formula  case  theory  shortest Au-Si distance from the solute [Å]  Bader charge of the Au solute [e]  Hirshfeld magnetic moment of the Au solute [μB]  Voronoi volume of the Au solute [Å³]
Au substituting for Si at the Σ5 (310)[001] symmetric tilt grain boundary in diamond-cubic Si  most stable site, charge 0, one solute atom per 0.94 nm²  r2SCAN  2.40  -1.21  0.17  22.0